## Ni2GeSi (space group P21)
MACE-MPA-0 (machine-learned potential) results
bulk modulus B0: 157 GPa

## SnGeSi4O12 (space group C2)
rigid-ion Morse (force field) results
bulk modulus B0: 26 GPa

## Li8S3Se (space group Pm-3m)
WC results
bulk modulus B0: 37 GPa

## Hf2CN (space group P4/mmm)
SevenNet-0 (machine-learned potential) results
bulk modulus B0: 256 GPa

## GeSi3W2 (space group Amm2)
PET-OMat-S (machine-learned potential) results
bulk modulus B0: 203 GPa

## Ga3Ge4Te4Tl (space group Cm)
PET-OMat-S+D3(BJ) (machine-learned potential) results
bulk modulus B0: 32 GPa

## AsLi2PZn2 (space group P-4m2)
GGA-PBE results
bulk modulus B0: 59 GPa

## Bi5Sb3Te3Se3 (space group Cm)
PET-OMAD-S+D3(BJ) (machine-learned potential) results
bulk modulus B0: 50 GPa

## Ni2Pd (space group C2/c)
EAM (force field) results
bulk modulus B0: 148 GPa

## galena (PbS) (space group Fm-3m)
GGA-PBE results
bulk modulus B0: 53 GPa
measured: bulk modulus = 52.9 GPa

## B4NP3 (space group P63mc)
SevenNet-l3i5 (machine-learned potential) results
bulk modulus B0: 175 GPa

## AsGa2Sb (space group Pmc21)
MACE-MPA-0+D3(BJ) (machine-learned potential) results
bulk modulus B0: 61 GPa